Ca_Ga at the 180° (10-10) domain wall in wurtzite GaN, zigzag inversion domain boundary (IDB*), charge state q = -1, one defect per 99 Å² of wall | r²SCAN+rVV10 (remark: not checked against measurements; uncorrected for its images' field, which can attract the wall) | domain-wall binding energy of the defect (positive = bound) 0.210 eV | energy difference between the two domains (absolute value) 0.000 eV
substitutional Al on the Hf site with a paired O vacancy at the 180° domain boundary on the (010) plane in polar Pca2₁ Hf0.5Zr0.5O2, with the tetragonal pattern reversed and the polar layers in register, which is locally Pbca, cations ordered in planes that alternate along c, charge +1, defect at (0, 0, 0) and (0.25, -0.25, -0.25) of the non-polar parent's cell, 3-fold O site, one defect per 53 Å² of wall | r²SCAN+rVV10 (remark: not checked against measurements; uncorrected for its images' field, which can attract the wall) | domain-wall binding energy of the defect (positive = bound) -0.004 eV | energy difference between the two domains (absolute value) 0.722 eV
Al on the Hf sublattice at the 180° domain boundary on (110) in polar orthorhombic HfO2 (Pca2_1, No. 29), with the tetragonal pattern reversed and the polar layers in register, charge -1, defect at (0, 0, 0) of the non-polar parent's cell, one defect per 73 Å² of wall | r²SCAN on r²SCAN+rVV10 geometries (remark: not checked against measurements; uncorrected for its images' field, which can attract the wall) | domain-wall binding energy of the defect (positive = bound) 0.107 eV | energy difference between the two domains (absolute value) 0.000 eV
Si_Al at the 180° (10-10) domain wall in wurtzite AlN, IDB* in the zigzag orientation, +2% equibiaxial strain transverse to the polarization, +1 charge state, 93 Å² of boundary per defect | r²SCAN on r²SCAN+rVV10 geometries (remark: not checked against measurements; uncorrected for its images' field, which can attract the wall) | domain-wall binding energy of the defect (positive = bound) 0.078 eV | energy difference between the two domains (absolute value) 0.000 eV
Y on the Hf sublattice at the 180° domain boundary on (010) in polar orthorhombic Hf0.5Zr0.5O2 (Pca2_1, No. 29), with the tetragonal pattern reversed and the polar layers in register, which is locally Pbca, cations ordered in planes that alternate along c, at +1% biaxial strain across the polar axis, charge -1, defect at (0, 0, 0) of the non-polar parent's cell, one defect per 53 Å² of wall | LDA on r²SCAN+rVV10 geometries (remark: not checked against measurements; uncorrected for its images' field, which can attract the wall) | domain-wall binding energy of the defect (positive = bound) 0.041 eV | energy difference between the two domains (absolute value) 0.000 eV
vacancy on the O sublattice at the 180° ferroelectric domain wall on (010) in polar orthorhombic (Pca2₁) ZrO2, defect with charge +2 at (0.25, 0.25, 0.25) of the nonpolar parent unit cell, 4-coordinate oxygen site, one per 54 Å² of a Pbca-like wall that reverses the tetragonal pattern and keeps the polar layers in register | r²SCAN on r²SCAN+rVV10 geometries (remark: not checked against measurements; uncorrected for its images' field, which can attract the wall) | domain-wall binding energy of the defect (positive = bound) 0.000 eV | energy difference between the two domains (absolute value) 0.000 eV
C_N at the 180° (21-30) domain wall in wurtzite AlN, IDB* domain wall, kink-to-kink distance 2½ cells, step carried by the kinks already present, charge state q = -1, planar defect density of 1 per 82 Å² of wall | r²SCAN on r²SCAN+rVV10 geometries (remark: not checked against measurements; uncorrected for its images' field, which can attract the wall) | domain-wall binding energy of the defect (positive = bound) 0.014 eV | energy difference between the two domains (absolute value) 0.000 eV
Nb_Ga at the 180° (10-10) domain wall in wurtzite GaN, zigzag inversion domain boundary (IDB*), charge state q = +2, one defect per 99 Å² of wall | r²SCAN+rVV10 (remark: not checked against measurements; uncorrected for its images' field, which can attract the wall) | domain-wall binding energy of the defect (positive = bound) 0.203 eV | energy difference between the two domains (absolute value) 0.000 eV
N in place of O at the 180° domain wall on (11-20) in R3c LiNbO3, the Y wall, charge -1, defect at (0.875, 0.25, 0.625) of the non-polar parent's rhombohedral cell, one defect per 82 Å² of wall | HSE06 on r²SCAN+rVV10 geometries (remark: not checked against measurements; uncorrected for its images' field, which can attract the wall) | domain-wall binding energy of the defect (positive = bound) 0.078 eV | energy difference between the two domains (absolute value) 0.001 eV
scandium replacing aluminum paired with oxygen replacing nitrogen at the 180-degree domain wall on (11-20) in wurtzite AlN, armchair inversion domain boundary, charge state +1, defect pair at (0.333, 0.667, 0) and (-0.333, 0.333, 0) in the nonpolar parent cell, wall area 107 Å² per pair | r²SCAN on r²SCAN+rVV10 geometries (remark: not checked against measurements; uncorrected for its images' field, which can attract the wall) | domain-wall binding energy of the defect (positive = bound) 0.143 eV | energy difference between the two domains (absolute value) 0.000 eV
substitutional La on the Zr site with a paired O vacancy at the 180° domain boundary on the (100) plane in polar Pca2₁ ZrO2, with the tetragonal pattern reversed and the polar layers in register, charge +1, defect at (0, 0, 0) and (0.25, -0.25, -0.25) of the non-polar parent's cell, 3-fold O site, one defect per 51 Å² of wall | r²SCAN+rVV10 (remark: not checked against measurements; the wall slides freely from some places; the wall is held partway through a step, so it depends on the defects' spacing; uncorrected for its images' field, which can attract the wall) | domain-wall binding energy of the defect (positive = bound) 0.820 eV
(11-20) 180° domain wall decorated with a nitrogen vacancy in wurtzite AlN, wall: armchair IDB, defect charge: +3, wall area per defect: 107 Å² | LDA on r²SCAN+rVV10 geometries (remark: not checked against measurements; uncorrected for its images' field, which can attract the wall) | domain-wall binding energy of the defect (positive = bound) 0.326 eV | energy difference between the two domains (absolute value) 0.000 eV